compound & space group & system & method & remark & result \\
\hline
alpha-TeO2 & P41212 & Li on Te's site, with the pure elements as reservoirs & hybrid DFT (HSE06) & not checked against measurements & midgap formation energy -0.94 eV; favoured charge state with the Fermi energy at the middle of the band gap -3 e; defect formation energy at the valence band maximum (q = -1) 2.52 eV; defect formation energy at the valence band maximum (q = -3) 5.35 eV \\
clean TiN(100) surface & - & C atom (in C4H10O3P; bonded to 2 H, C and P) of reacted BuPO3H2 (split into C4H10O3P (on Ti) and H (on Ti)), areal coverage of 0.56 per square nanometer & r2SCAN+rVV10 & other products may be lower & interatomic distance between bonded C and H atoms 1.09 Å; internuclear distance of the carbon-carbon bond 1.53 Å; interatomic distance between bonded C and P atoms 1.80 Å; perpendicular height above the outermost heavy atom of the adsorbate-free substrate 4.4 Å \\
rhombohedral lanthanum aluminate & - & Sr incorporated on the La sublattice neighboring Mg incorporated on the Al sublattice (SrLa–MgAl), most stable configuration of each charge state & hybrid DFT (HSE06) & rough, as the host's stress is far from linear; the pair may not be bound; not checked against measurements & algebraically smallest eigenvalue of P$_{ij}$, the elastic dipole tensor, in the -2 charge state with E$_F$ at the valence-band edge (positive if the crystal expands) 9.0 eV; second-largest principal value of the elastic dipole tensor P$_{ij}$ at q = -2 with the Fermi level at the valence band edge (positive sign for expansion) 10.8 eV; largest principal value of the elastic dipole tensor in charge state -2 with the Fermi level at the VBM (positive for lattice expansion) 11.5 eV \\
2H-molybdenum ditelluride & - & Zn incorporated on the Mo sublattice (ZnMo) & r2SCAN+rVV10 with HSE06 band edges & a charge may not be stable; a further charge may be stable & highest stable charge state 2 e; lowest value of q among the stable charge states -2 e \\